Simulation summary

SnTa2S4Se2, sheet / r²SCAN / DOS near EF (about ±0.2 eV): 0.192 states/eV per atom
Nd-Li-Ag compound Nd2Li3Ag (space group R-3m) / PBEsol / ΔHf: 0.01 eV atom⁻¹